Cl atom migration along the coincidence-matched Ir(111)/TiN(111) heterointerface with N-terminated TiN, 16:13 heterointerface supercell, azimuthal angle 13.9°, misfit strain of 0.8% and 0.8% accommodated in TiN / r2SCAN (remark: this method missed its lab check; an idealized interface) / relative energy of substitutional Cl, referenced to the most stable Cl state there 0.00 eV / relative energy of the substitutional Cl–vacancy pair on Ir sites, referenced to the most stable Cl state there 0.90 eV / relative energy of the Cl interstitial or interstitialcy, referenced to the most stable Cl state there 0.84 eV